When Ag replacing Si (Ag(Si)) in 4H-carborundum (4H polytype, q = -2, S = 1/2, hexagonal Si site, near-C1 symmetry) is calculated with PBEsol on HSE06 geometries, the net spin on all the Ag atoms is 0.19 electrons, the net spin on all the C atoms is 0.71 electrons and the net spin on all the Si atoms is 0.10 electrons.

When the cleavage of CH3C(CH3)N* into CH3C(CH2)N* and H* on Al/Cu-terminated η2-CuAl(001) (setting with b shortest and a longest) is calculated with RPBE//rev-vdW-DF2 (remark: not checked against measurements), the reaction energy (each species adsorbed separately) is 0.28 eV.

We ran r²SCAN+rVV10 on the reaction In(CH3)2* → InCH3* + CH3(g) (desorption of a radical) at a surface Sb atom on otherwise unpassivated GaSb(110) surface (surface supercell of 1.58 nm²) and found that its length of the In-C bond before it breaks is 2.17 Å.

We ran r²SCAN on r²SCAN+rVV10 geometries on one Kr atom in Al2SiO5 (amorphous) (at one cell's bottleneck, in a ring of 3 Al, 4 Si and 7 O atoms, centred 0.95 Å from the nearest atom of the undisturbed glass, closest contact Kr to Al 2.56 Å) (remark: not checked against measurements; a learned potential made the glass; bonds of the glass change) and found that its barrier to permeation (highest point of the easiest path through the glass, relative to the free gas) is 3.63 eV and its barrier to diffusion (highest point of the easiest path through the glass, relative to the lowest site) is 3.53 eV.

We ran r²SCAN+rVV10 on a freestanding (211)-oriented antipolar Pbca Hf0.5Zr0.5O2 thin film with a thickness of 5 cation layers (indexing basis (a, b, c) = (10.0, 5.2, 5.1) Å, interleaved Hf and Zr planes, ε_∥ = -3% (biaxial), both faces bare) (remark: not checked against measurements) and found that its mean bond length of O bound to 2 cations (at the face with the higher vacuum level) is 1.98 Å, its mean Bader charge of O bound to 2 cations (at the face with the higher vacuum level) is -1.26 e, its mean bond length of O bound to 3 cations (at the face with the higher vacuum level) is 2.13 Å, its mean Bader charge of O bound to 3 cations (at the face with the higher vacuum level) is -1.33 e, its mean bond length of O bound to 4 cations (at the face with the higher vacuum level) is 2.16 Å and its mean Bader charge of O bound to 4 cations (at the face with the higher vacuum level) is -1.34 e.

When the gas-phase reaction Zn(C2H5)2 → ZnH(C2H5) + C2H4 is calculated with optB88-vdW//PBE0-D3(BJ) (remark: the same calculation in ωB97M-V missed its lab check on main-group barriers), the activation enthalpy at 298 K (one step) is 174.1 kJ/mol.

When the ligand transfer F* + Zn(CH3)2 → CH3* + ZnF(CH3), which hands CH3 to a top Al atom (originally bonded to 2 O and 2 F) on amorphous Al2O3 (7.2 F nm⁻²) (cell area 1.11 nm²) is calculated with transition-state theory on rev-vdW-DF2//r²SCAN+rVV10 (remark: r2SCAN+rVV10 missed its lab check on barriers; one patch of a glass that a learned potential made; the products lie above the transition state; the surface is metastable, as it has a lower form), the log10 of the rate of crossing the barrier in s⁻¹ (from the gas at 1 Torr, per free site, 150 °C) is -0.8, the log10 of the rate of crossing the barrier in s⁻¹ (from the gas at 1 Torr, per free site, 250 °C) is -0.4, the log10 of the rate of crossing the barrier in s⁻¹ (from the gas at 1 Torr, per free site, 350 °C) is -0.1, the log10 of the rate constant of crossing the barrier in s⁻¹ (from the adsorbed state, 150 °C) is 5.6, the log10 of the rate constant of crossing the barrier in s⁻¹ (from the adsorbed state, 250 °C) is 6.8 and the log10 of the rate constant of crossing the barrier in s⁻¹ (from the adsorbed state, 350 °C) is 7.7.

We ran rev-vdW-DF2 on r²SCAN+rVV10 geometries on Ta adatom on freestanding pristine 1H-WSe2 monolayer, biaxially stretched by 2% (remark: not checked against measurements; the top is a crossing of two electronic states; assumes that the spin changes freely) and found that its barrier to pass through the sheet from its deepest site is 2.83 eV.

We ran r²SCAN on HSE06 geometries on the Sc-Ta pair (Sc(Hf)–Ta(Hf)) in monoclinic hafnium dioxide (P21/c) (charge -1, spin 1/2, about C1 symmetry, nucleus: O with 1 Ta at 2.02 Å and 2 Hf at 2.07 to 2.12 Å, 2.02 Å from the atom with the most spin) (remark: in a test radical the isotropic part was over 25% off the all-electron value) and found that its isotropic ¹⁷O hyperfine coupling a is 0.05 MHz and its axial ¹⁷O hyperfine coupling b (A∥ = a + 2b) is -3.00 MHz.

When the reaction HI* → H* + I* on Ru(0001) precovered with 2.5 acac per nm² (1.59 nm² cell, acac: acetylacetonate) is calculated with rev-vdW-DF2 (remark: this method missed its lab check on clean surfaces' barriers; the layer rearranges into a higher form than its reference, and a lower one may exist; a lower path, on which other bonds change too, may exist; the clean surface's value is doubtful; the saddle is mainly another motion than the bond's breaking; it binds differently on the clean surface; the clean surface's cell may differ in width), the energy of the transition state less that on the clean surface, both relative to the gas is 0.76 eV.

We ran HSE06 on r²SCAN geometries on a Zn atom (bonded to 4 O; 3.43 Å from the defect) at an O vacancy holding two H (charge 0; as two H on metals; the missing O was bonded to 2 In, 1 Ga and 1 Zn; nearest metals Zn at 2.1 Å, Ga at 2.1 Å, In at 2.2 Å, In at 2.3 Å and In at 3.4 Å) in amorphous phase of In-Ga-Zn-O with 5:1:3 cation stoichiometry (remark: such values missed their lab check; a learned potential made the glass) and found that its quadrupole coupling C_Q of ⁶⁷Zn is -29.1 MHz.

We ran rev-vdW-DF2 on substitutional Mn on the Mo site with an adjacent H adatom in freestanding single-layer 2H-MoSe2 (remark: the same atoms are lower as another defect; its spin or shape changed in this method; such values missed their lab check) and found that its transition level above valence band (+1/0) is 0.36 eV, its transition level below conduction band (+1/0) is 1.14 eV and its transition level relative to the vacuum level (+1/0) is -5.18 eV.

When an O atom (bonded to 2 Ga and 2 Zn at 1.87 to 2.39 Å) in amorphous phase of In-Ga-Zn-O with 1:4:1 cation stoichiometry (non-defective cell, melt-quench realization 8) is calculated with r2SCAN meta-GGA (remark: such values missed their lab check; a learned potential made the glass), the quadrupole coupling C_Q of ¹⁷O is 4.51 MHz and the field-gradient asymmetry η is 0.56.

When a C atom (bonded to H and 2 C, and to Ni of the surface; one of 2 alike) of intact adsorbed aniline on clean (010)-oriented NiSi surface (Pnma convention, b shorter than a and c) (adsorption density 0.89 nm⁻²) is calculated with r²SCAN ΔSCF on r²SCAN+rVV10 geometries (remark: not checked against measurements; the thin slab distorts; the surface is metastable, as it has a lower form), the core-level C 1s binding-energy shift (relative to C bonded to H and 2 C in gaseous aniline, a mean over 2 such atoms, after adding the adsorbate-free surface's work function) is -0.72 eV, the initial-state part of the C 1s shift (relative to C bonded to H and 2 C in gaseous aniline, a mean over 2 such atoms, after adding the adsorbate-free surface's work function) is 2.00 eV and the final-state (screening) part of the C 1s shift (relative to C bonded to H and 2 C in gaseous aniline, a mean over 2 such atoms, after adding the adsorbate-free surface's work function) is -2.72 eV.

When a surface Si atom (bonded to 3 N, and to F of the adsorbate; 0.1 Å above the adsorbate-free surface's top heavy atom) beside intact adsorbed HF on bare (10-10) β-Si3N4 (adsorption density 0.76 nm⁻²) is calculated with HSE06 ΔSCF on r²SCAN+rVV10 geometries (remark: its lab check passed, but had no case like this; at best metastable, as a reacted form is lower), the core-level Si 2p3/2 binding energy (from the vacuum level of the adsorbate-free surface, calibrated to one measured line) is 108.76 eV and the core-level Si 2p3/2 binding-energy shift (relative to the substrate's own line) is 1.33 eV.

When an O atom (bonded to 1 In, 1 Ga and 1 Zn; 2.76 Å from the defect) at an O vacancy with one H 2.9 Å away (charge -1; as H on metal; the missing O was bonded to 2 In, 1 Ga and 1 Zn; the metals nearest to the vacant site are In at 1.4 Å, Ga at 1.7 Å, In at 2.5 Å, Zn at 2.5 Å and In at 3.6 Å) in amorphous phase of In-Ga-Zn-O with 3:1:1 cation stoichiometry is calculated with LAK on r²SCAN geometries (remark: such values missed their lab check; a learned potential made the glass; metals trap two of the electrons, and in HSE06 such forms are almost never as stable as charge +1), the quadrupole coupling C_Q of ¹⁷O is 3.96 MHz.

When a (1 1 0)-oriented surface of scandium mononitride (ScN) (Fm-3m) (slab thickness 15.9 Å, 1×1 surface unit cell, geometry optimized, interplanar distance at the cut 1.59 Å, mixed Sc/N termination on both faces, Sc at depth 1.38 Å from the uppermost atom) is calculated with r2SCAN meta-GGA, the outward displacement from the bulk site is 0.11 Å, the lateral displacement from the bulk site is 0.00 Å, the Bader charge is 1.85 e and the shortest Sc-N distance is 2.108 Å.

We ran LAK on r²SCAN geometries on InN (P63mc) with Te on 1.39% of the N sites (4.5×10²⁰ cm⁻³) (periodic array of neutral dopants, at the undoped r2SCAN lattice, no spin-orbit coupling) (remark: the same calculation in HSE06 missed its lab check) and found that its Fermi level above the valence band edge is 1.522 eV, its rise of the absorption edge is 1.279 eV, its optical effective mass of the electrons is 0.326 m_e and its unscreened plasma energy is 1.37 eV.

We ran RPBE on r²SCAN geometries on substitutional gold on an titanium site in a-Ti38B25N37 (site average) (remark: not checked against measurements; a learned potential made the glass; some hops differ from the host atom's; only 2 sites gave a value; sites were chosen for an easy hop of the host's atom) and found that its activation energy of the vacancy hop relative to Ti's own (barrier difference less binding) is -0.24 eV.

When Mn substituting for Mo at the coincidence interface of tetragonal MoSi2(110) with N-terminated TiN(111) (1 solute per 0.71 nm², 4:9 surface unit cell match, twist angle 0.1°, TiN strain 0.9% and 0.6%) is calculated with r2SCAN meta-GGA (remark: not checked against measurements; an idealized interface, with no sites tried inside the TiN; the solute relaxes over 1 Å off that site), the segregation energy from a substitutional site in bulk MoSi2 (negative if bound) (most stable site) is -1.80 eV.

We ran ωB97X-D3(BJ) on the complex of TiH2Br2 with AlH2Br formed when TiHBr3 and AlH3 exchange ligands in the gas phase (calculated as a singlet) and found that its Ti-Br distance (bond that the reaction breaks) is 4.05 Å, its Ti-Br Mayer bond order (bond that the reaction breaks) is 0.03, its Al-H distance (bond that the reaction breaks) is 1.74 Å, its Al-H Mayer bond order (bond that the reaction breaks) is 0.44, its Ti-H distance (bond that the reaction forms) is 1.79 Å and its Ti-H Mayer bond order (bond that the reaction forms) is 0.50.

We ran r2SCAN meta-GGA on the N-vacancy pair (N(O)–v(In)) in bixbyite indium sesquioxide (Ia-3) (6-coordinate In site, mean In–O bond length 2.19 Å, spin-only moments 0 μB (charge +2) and 1 μB (charge +1)) (remark: it has rearranged away from the named sites; one charge is never the lowest (negative U); from an extrapolated curve; such values missed their lab check) and found that its relaxation energy (charge +1, from the geometry of charge +2) is 1.32 eV and its Huang Rhys factor (charge +1, from the geometry of charge +2) is 34.

When Ir replacing vanadium (Ir(V)) in divanadium nitride (V2N) (P-31m) is calculated with r2SCAN meta-GGA (remark: not checked against measurements), the solution energy (against bulk Ir and bulk V) is 2.79 eV.

We ran r2SCAN meta-GGA on an In atom (with a share of the trapped electrons; neighbours O at 2.14, 2.20, 2.22, 2.30 and 2.53 Å; nearest metal In at 2.93 Å; 2.17 Å from the defect) at an O vacancy holding one H (charge -1; as H on metal; the missing O was bonded to 2 In and 2 Zn; nearest metals In at 1.9 Å, Zn at 2.1 Å, Zn at 2.1 Å, In at 2.2 Å and Zn at 3.5 Å) in amorphous indium-zinc oxide (1:2 In:Zn) (remark: such values missed their lab check, which had only other elements; a learned potential made the glass; it may ionize in a larger cell; metals trap two of the electrons, and in HSE06 such forms are almost never as stable as charge +1) and found that its quadrupole coupling C_Q of ¹¹⁵In is 259 MHz and its field-gradient asymmetry η is 0.33.